First-principles data

Compound, System, Theory, Remark, "Vertical trap level above EV of Al0.25Ga0.75N, charge state +3 → +2 [eV]", Franck-Condon shift in the final state of the +3 → +2 charge transition [eV], "Offset ΔQ of the potential energy minima in the configuration coordinate diagram, +3/+2 [amu^½ Å]"
N on O's site near the interface of Al2O3 on Al0.25Ga0.75N(0001), "2.9 Å into the amorphous Al2O3 from interface 2, the N face, (000-1), of Al0.25Ga0.75N against Al2O3, at a site bonded to 3 Al", HSE06 hybrid DFT, one site in one model; includes a wider rearrangement of the stack; not converged with the cell's size; its depth differs with its charge; this method missed its lab check; includes rebonding, 2.15, 1.67, 5.3